Simulation summary

rVV10 gives Br4 Cl1 Ga2 I1 (Cm) a lowest zone-center optical phonon frequency (negative if imaginary) of 56.09 cm^-1.

DFT-HSE06 predicts that cubic manganese hexafluorozirconate (+0.5% isotropic strain within the (001) plane) has a lowest zone-center optical phonon frequency (negative if imaginary) of 37.72 cm^-1.

DFT-PBEsol gives In2GaAlAs3P (Cm) (+2% biaxial strain in the (001) plane, other dimensions held) a lowest zone-center optical phonon frequency (negative if imaginary) of 52.22 cm^-1.

r²SCAN+D3(BJ) gives SrAl2O4 (P21) a lowest zone-center optical phonon frequency (negative if imaginary) of 72.14 cm^-1, a direction-averaged optical dielectric constant of 2.763 and a directionally averaged long-wavelength refractive index of 1.662. As measured, SrAl2O4 (P21) has a refractive index of 1.649 (at 589 nm, least principal value).

DFT-PBEsol predicts that ordered MgSe0.5Te0.5 (R3m) has a lowest zone-center optical phonon frequency (negative if imaginary) of 44.10 cm^-1.

PET-OMAD-S (machine-learned potential) gives the Hf-Ti-Zn-In compound HfTiZnIn (P4mm) (+2.4% isotropic strain within the (001) plane) a lowest zone-center optical phonon frequency (negative if imaginary) of 97.38 cm^-1.

DFT-PBEsol gives the Mg-Zr-Ta compound MgZrTa (Cmme) a lowest zone-center optical phonon frequency (negative if imaginary) of 42.06 cm^-1.

DFT-r2SCAN predicts that ordered AlSe0.5S0.5 (Pmn21) has a lowest zone-center optical phonon frequency (negative if imaginary) of 65.30 cm^-1, an isotropic average of the lattice thermal conductivity tensor at 300 K of 9.638 W/m-K and a mean κ_lat of the monoisotopic crystal at T = 300 K of 9.898 W/m-K.

DFT-r2SCAN predicts that indium aluminum phosphide (In3Al4P7) (R3m) (under uniaxial strain of +3.6% in the [1-100] direction) has a lowest zone-center optical phonon frequency (negative if imaginary) of 38.49 cm^-1.

HSEsol gives double perovskite Ba2CdWO6 a lowest zone-center optical phonon frequency (negative if imaginary) of -85.25 cm^-1.

DFT-PBEsol gives the W-Ru-Pt-Pd compound WRuPtPd (Pmmm) a lowest zone-center optical phonon frequency (negative if imaginary) of 51.82 cm^-1.

PET-OMAD-S (machine-learned potential) predicts that In2O3 (diindium trioxide) (C2/m) (under uniaxial strain of -3% in the [100] direction) has a lowest zone-center optical phonon frequency (negative if imaginary) of 58.70 cm^-1.